First-principles data

At the PBE+D3(BJ) level, a 2D sheet of ScBiSe2Te (remark: doubtful) shows an ionization potential of 6.19 eV.

According to HSE06@PBE, a sheet of Tl2O (two layers, parallel, Tl over Tl) has an ionization potential of 5.12 eV.

According to DFT-LDA, a 2D sheet of ordered GaSe0.5S0.5 (remark: doubtful) has an ionization potential of 6.17 eV.

According to DFT (PBE), a 2D sheet of MoS2 (two layers, turned 180°, S over Mo) has an ionization potential of 5.43 eV.

According to r²SCAN+D3(BJ), a 2D sheet of ordered In0.5Ga0.5Se (two layers, turned 180°, Se over a hollow) (remark: doubtful) has an ionization potential of 5.55 eV.

At the HSE06@PBE level, a 2D sheet of PbSe (remark: doubtful) shows an ionization potential of 6.88 eV.

At the PBE+D3(BJ) level, a 2D sheet of InS (two layers, turned 180°, S over In) shows an ionization potential of 6.13 eV.

According to r²SCAN+D4, a 2D sheet of ordered In0.5Ga0.5S (two layers, turned 180°, S over S) (remark: doubtful) has an ionization potential of 6.10 eV.

At the AM05 level, a 2D sheet of ordered HfNI0.5Br0.5 (two layers, parallel, I over Hf) (remark: doubtful) shows an ionization potential of 5.26 eV.

At the MS2 level, a 2D sheet of PtS2 (two layers, parallel, S over S) shows an ionization potential of 6.24 eV.

At the DFT-LDA level, a 2D sheet of CdF2 shows an ionization potential of 9.18 eV.

At the HSE06+D3(BJ) level, a 2D sheet of Bi2SSe2 (two layers, parallel, Se over Bi) shows an ionization potential of 6.00 eV.

At the PBE+D3(BJ) level, a 2D sheet of BiSbTe3 shows an ionization potential of 5.05 eV.

According to r2SCAN meta-GGA, a 2D sheet of WSTe (two layers, turned 180°, S over Te) (remark: doubtful) has an ionization potential of 3.11 eV.

At the HSE06 hybrid DFT level, a 2D sheet of TiSe2 shows an ionization potential of 6.66 eV.

According to PBE+D3(BJ), a 2D sheet of SbBiSeTe2 (two layers, parallel, Te over Te) (remark: doubtful) has an ionization potential of 4.91 eV.

According to r²SCAN+D3(BJ), a 2D sheet of InTe (two layers, turned 180°, Te over In) has an ionization potential of 5.30 eV.

According to r²SCAN+D3(BJ), a sheet of SnS2 has an ionization potential of 7.08 eV.

At the PBE+D3(BJ) level, a sheet of PbI2 (two layers, parallel, I over a deeper I) shows an ionization potential of 6.26 eV.

At the PBE+D3(BJ) level, a 2D sheet of BiSbSe2Te (two layers, turned 180°, Se over Se) shows an ionization potential of 5.43 eV.

According to r2SCAN meta-GGA, a 2D sheet of BiAsSe2Te (two layers, turned 180°, Te over Bi) (remark: doubtful) has an ionization potential of 5.90 eV.

At the PBE+D3(BJ) level, a sheet of SnSe2 (two layers, parallel, Se over Se) shows an ionization potential of 5.92 eV.

At the HSE06 hybrid DFT level, a sheet of GaSe (two layers, parallel, Se over Ga) shows an ionization potential of 5.93 eV.

At the r²SCAN+D3(BJ) level, a sheet of Bi2Se2Te (two layers, turned 180°, Se over Se) shows an ionization potential of 5.98 eV.

At the rev-vdW-DF2 level, a sheet of Bi2SeTe2 (two layers, parallel, Te over Te) (remark: doubtful) shows an ionization potential of 5.87 eV.

At the DFT-LDA level, a 2D sheet of ordered GaTe0.5Se0.5 (remark: doubtful) shows an ionization potential of 5.28 eV.

At the HSE06@PBE level, a 2D sheet of MoSe2 shows an ionization potential of 5.46 eV.

At the rev-vdW-DF2 level, a 2D sheet of WSeTe (remark: doubtful) shows an ionization potential of 5.51 eV.

At the DFT-LDA level, a 2D sheet of WTe2 (two layers, turned 180°, Te over W) shows an ionization potential of 4.19 eV.

According to optB88-vdW, a sheet of ZrS2 (two layers, parallel, S over S) has an ionization potential of 6.84 eV.

According to PBE+D3(BJ), a 2D sheet of PtSe2 has an ionization potential of 5.64 eV.

At the DFT-LDA level, a 2D sheet of CdInAlS4 (two layers, parallel, S over a deeper S) (remark: doubtful) shows an ionization potential of 5.04 eV.